compound & case & method & remark & result \\
\hline
the aqueous cleavage of the Si-Cl bond of Si(SiH3)3-Cl (a cluster model of silicon after a halogen's etch) by acid hydrolysis with H3O⁺ & 4 further explicit waters, etchant at 1 mol/L, associative path & ωB97M-V/C-PCM//B3LYP-D4 & this method missed its lab check; probably too high, as the hydronium must stay beside the bond & overall free-energy barrier ΔG‡ (25 °C, largest climb from the reactants or any earlier minimum) 68.5 kJ mol⁻¹; log10 of the pseudo-first-order Eyring rate constant per bond in s⁻¹ at 25 °C and 1 mol/L etchant 0.8 \\
hydrolysis of the Si–Ge bond in the SiGe cluster model SiH$_2$(GeH$_3$)-GeH$_3$ by H2O in aqueous solution & 1 further explicit water, in pure water, an alternative to the lowest path found, direct path with no adduct & ωB97M-V/C-PCM//B3LYP-D4 & this method missed its lab check; ωB97M-V's barriers for Ge and SiGe are far above those from measured etch rates & overall free-energy barrier ΔG‡ (25 °C, largest climb from the reactants or any earlier minimum) 152.2 kJ mol⁻¹ \\
aqueous Sn-O scission with HF$_2$⁻ as the etching species (Sn(OH)-OSnOH cluster for SnO) & microsolvated by 3 extra waters, 1 mol/L etchant, metal binds the entering ligand first & r2SCAN-D4/SMD//B3LYP-D4 & this method missed its lab check; rough, as its top isn't a saddle; the metal has fewer neighbors than in many solids, so may react far more easily than its film; the metal may hold too few waters; ωB97M-V's barriers on metals are below measured ones; forms with a further bridge, which can be much lower, were left out & overall free-energy barrier ΔG‡ (25 °C, largest climb from the reactants or any earlier minimum) 26.5 kJ mol⁻¹; log10 of the pseudo-first-order Eyring rate constant per bond in s⁻¹ at 25 °C and 1 mol/L etchant 8.1 \\
aqueous peroxyacetic-acid/HF oxidation of the Si-Ge bond in SiH(GeH$_3$)(OH)-GeH$_3$ (a SiGe cluster model) & 3 further explicit H2O molecules, [etchant] 1 M, preassociated, alternative path, multistep oxidation pathway & ωB97M-V/C-PCM//B3LYP-D4 & this method missed its lab check; ωB97M-V's barriers for Ge and SiGe are far above those from measured etch rates & overall free-energy barrier ΔG‡ (25 °C, largest climb from the reactants or any earlier minimum) 89.0 kJ mol⁻¹ \\
reaction of H$_3$PO$_4$ with Sn(OH)$_3$–OSn(OH)$_3$ (model compound for SnO$_2$) that cleaves the Sn–O linkage in aqueous solution & microsolvated with 1 extra explicit H₂O, c(etchant) = 1 mol L⁻¹, new group adds to the metal first & r2SCAN-D4/SMD//B3LYP-D4 & this method missed its lab check; rough, as its top isn't a saddle; the metal has fewer neighbors than in many solids, so may react far more easily than its film; the metal may hold too few waters; ωB97M-V's barriers on metals are below measured ones; forms with a further bridge, which can be much lower, were left out & ΔG‡(25 °C, largest rise from reactants or any earlier minimum, incl. off-path) 48.7 kJ mol⁻¹; log10 of the pseudo-first-order Eyring rate constant per bond in s⁻¹ at 25 °C and 1 mol/L etchant 4.3 \\
the aqueous cleavage of the Si-N bond of Si(OH)3-NHSiH3 (a cluster model of silicon nitride) by water & no further explicit waters, etchant at 1 mol/L, an alternative to the lowest path found, associative path & PBE0-D3(BJ)/SMD//B3LYP-D4 & this method missed its lab check; ωB97M-V's Si-N barriers are far below those from measured etch rates & overall free-energy barrier ΔG‡ (25 °C, largest climb from the reactants or any earlier minimum) 123.5 kJ mol⁻¹ \\
aqueous NbO(OH)₂-ONbO(OH)₂ + HF₂⁻ reaction (Nb–O cleavage, Nb₂O₅ cluster model) & alternative path (not the lowest found) with the incoming ligand adding to the metal first, 3 extra explicit waters, 1 M etchant & LC-ωPBE-D3(BJ)/SMD//B3LYP-D4 & this method missed its lab check; rough, as a constrained structure stands in for a saddle; the metal has fewer neighbors than in many solids, so may react far more easily than its film; the metal may hold too few waters; ωB97M-V's barriers on metals are below measured ones; forms with a further bridge, which can be much lower, were left out & overall free-energy barrier ΔG‡ (25 °C, largest climb from the reactants or any earlier minimum) 53.1 kJ mol⁻¹ \\
Si–N bond cleavage in SiF$_3$-NHCH$_3$ (a cluster model of SiCN) by F⁻ in aqueous solution & 1 M etchant, 3 more waters treated explicitly, associative channel & ωB97M-V/C-PCM//B3LYP-D4 & this method missed its lab check; ωB97M-V's Si-N barriers are far below those from measured etch rates & overall free-energy barrier ΔG‡ (25 °C, largest climb from the reactants or any earlier minimum) 40.2 kJ mol⁻¹; log10 of the pseudo-first-order Eyring rate constant per bond in s⁻¹ at 25 °C and 1 mol/L etchant 5.7 \\
the aqueous oxidation of the Ge-Ge bond of Ge(GeH3)2(OH)-GeH3 (a cluster model of germanium) by H2O2 with HF & 3 further explicit waters, etchant at 1 mol/L, its parts already together, an alternative to the lowest path found, one-step oxidation & r2SCAN-D4/SMD//B3LYP-D4 & this method missed its lab check; ωB97M-V's barriers for Ge and SiGe are far above those from measured etch rates & overall free-energy barrier ΔG‡ (25 °C, largest climb from the reactants or any earlier minimum) 80.5 kJ mol⁻¹ \\
aqueous Zr-O scission with HF$_2$⁻ as the etching species (Zr(OH)$_3$-OZr(OH)$_3$ cluster for ZrO$_2$) & microsolvated by 6 extra waters, 1 mol/L etchant, metal binds the entering ligand first & ωB97M-V/C-PCM//B3LYP-D4 & this method missed its lab check; the metal has fewer neighbors than in many solids, so may react far more easily than its film; the metal may hold too few waters; ωB97M-V's barriers on metals are below measured ones; forms with a further bridge, which can be much lower, were left out & overall free-energy barrier ΔG‡ (25 °C, largest climb from the reactants or any earlier minimum) 54.6 kJ mol⁻¹; log10 of the pseudo-first-order Eyring rate constant per bond in s⁻¹ at 25 °C and 1 mol/L etchant 3.2 \\
breaking of the Hf-O bond by aqueous F⁻ in hafnium silicate modeled as the cluster HfF$_3$-OSi(OH)$_3$ & microsolvated by 3 extra waters, 1 mol/L etchant, metal binds the entering ligand first & ωB97M-V/C-PCM//B3LYP-D4 & this method missed its lab check; the metal has fewer neighbors than in many solids, so may react far more easily than its film; the metal may hold too few waters; ωB97M-V's barriers on metals are below measured ones; forms with a further bridge, which can be much lower, were left out & overall free-energy barrier ΔG‡ (25 °C, largest climb from the reactants or any earlier minimum) 53.7 kJ mol⁻¹; log10 of the pseudo-first-order Eyring rate constant per bond in s⁻¹ at 25 °C and 1 mol/L etchant 3.4 \\
the aqueous cleavage of the Si-N bond of SiF3-NHCH3 (a cluster model of SiCN) by HF & 3 further explicit waters, etchant at 1 mol/L, an alternative to the lowest path found, associative path & ωB97M-V/C-PCM//B3LYP-D4 & this method missed its lab check; rough, as a constrained structure stands in for a saddle; ωB97M-V's Si-N barriers are far below those from measured etch rates & overall free-energy barrier ΔG‡ (25 °C, largest climb from the reactants or any earlier minimum) 81.8 kJ mol⁻¹ \\
oxidation of the silicon–hydrogen bond of SiH(OH)$_2$-H with H$_2$O$_2$ in aqueous medium & one-step oxidation pathway at c$_{etchant}$ = 1 M, model with 3 additional explicit H₂O & ωB97M-V/C-PCM//B3LYP-D4 & this method missed its lab check & overall free-energy barrier ΔG‡ (25 °C, largest climb from the reactants or any earlier minimum) 127.4 kJ mol⁻¹; log10 of the pseudo-first-order Eyring rate constant per bond in s⁻¹ at 25 °C and 1 mol/L etchant -9.5 \\
Si–N bond cleavage by H$_3$PO$_4$ together with H$_3$O⁺ in the silicon nitride cluster model Si(NH$_2$)$_2$(OH)-N(SiH$_3$)$_2$ in aqueous solution & explicit solvation by 3 extra waters, 1 molar etchant in preassociated form, associative channel, distinct from the lowest channel identified & ωB97M-V/SMD//B3LYP-D4 & this method missed its lab check; ωB97M-V's Si-N barriers are far below those from measured etch rates & overall free-energy barrier ΔG‡ (25 °C, largest climb from the reactants or any earlier minimum) 38.8 kJ mol⁻¹ \\
aqueous cleavage of the Si-C bond of SiF3-CH2SiH3 (a cluster model of SiC or SiCO) by water (helped by ethylenediamine) & 1 M etchant, 3 more waters treated explicitly, associative channel & ωB97M-V/SMD//B3LYP-D4 & this method missed its lab check & overall free-energy barrier ΔG‡ (25 °C, largest climb from the reactants or any earlier minimum) 134.5 kJ mol⁻¹; log10 of the pseudo-first-order Eyring rate constant per bond in s⁻¹ at 25 °C and 1 mol/L etchant -10.8; log10 of the bimolecular Eyring rate constant per bond (L mol⁻¹ s⁻¹, 25 °C, dilute limit) -5.5 \\
HCl-mediated oxidation of the Ge-H linkage of cluster Ge(SiH$_3$)$_3$-H (SiGe model) by H$_2$O$_2$ in H2O & 3 extra waters included explicitly, relative to the preassociated etchant at 1 M, single-step oxidation path & LC-ωPBE-D3(BJ)/SMD//B3LYP-D4 & this method missed its lab check; ωB97M-V's barriers for Ge and SiGe are far above those from measured etch rates & overall free-energy barrier ΔG‡ (25 °C, largest climb from the reactants or any earlier minimum) 144.7 kJ mol⁻¹; log10 of the pseudo-first-order Eyring rate constant per bond in s⁻¹ at 25 °C and 1 mol/L preassociated etchant -12.6 \\